rev-vdW-DF2 predicts that MoOCl₃(ads) on O-precovered Mo(110) with an O areal density of 5.3 × 10^14 cm⁻² (1.12 nm² surface supercell) (remark: this method missed its lab check on clean surfaces; it may split as it lands; an adsorbed state may be short-lived) has a change in adsorption energy relative to the clean surface (positive = weaker binding) of 1.03 eV.